{"compound": "C1 Mo5 N7 Nb3", "space_group": "Pm, monoclinic", "system": "neutral antisite carbon on the nitrogen sublattice (CN) (site 3 of 7), cell size N_atoms = 32", "method": "HISS", "density of states within about 0.4 eV of the Fermi energy [states/eV per atom]": 0.210}
{"compound": "Cd1 S2 Se2 Zn3(010)", "space_group": "Cm, monoclinic", "system": "film thickness 4.0 Å", "method": "LDA", "valence band maximum below the vacuum level [eV]": 6.1}
{"compound": "HfNi6Ge6", "space_group": "P6/mmm", "method": "PET-OMat-S (machine-learned potential)", "mean atomic volume [A^3/atom]": 14}
{"compound": "chromium manganese silicide CrMn₂Si", "space_group": "Fm-3m, cubic", "system": "(110)-oriented surface, film thickness 3.9 Å", "method": "PBEsol+SOC", "remark": "doubtful", "work function [eV]": 4.8}
{"compound": "Pt-Ni-Cu compound PtNi₂Cu₅", "space_group": "I4/mmm, tetragonal", "system": "(100)-oriented surface, film thickness 5.4 Å", "method": "r²SCAN", "work function [eV]": 4.9}
{"compound": "hafnium iron boride HfFeB₄", "space_group": "Cmmm, orthorhombic", "system": "neutral antisite iron on the boron sublattice (FeB) (site 1 of 3), supercell size: 24 atoms, reference: pure elements", "method": "PBEsol", "E_f [eV]": 3.1}
{"compound": "Ti-Cu-Sn compound TiCuSn₄", "space_group": "P4/mcc, tetragonal", "system": "tungsten substituting for titanium (WTi), 1/4 substitution", "method": "SOGGA", "remark": "doubtful: it includes the strain energy of another functional's geometry", "ΔE_sub [eV]": 1.1}
{"compound": "Ge2 La1 Pd1 Si1", "system": "(100) surface slab, approximately 11 Å thick, indexed in the unit cell of the ordered structure", "method": "HSE06", "calculated electronic band gap [eV]": 0.0}